r2SCAN meta-GGA run on Y3Ni7B2 [P63/mmc] finished: mean Bader charge (Y) = 1.54 e, mean Bader charge (Ni) = -0.56 e, mean Bader charge (B) = -0.36 e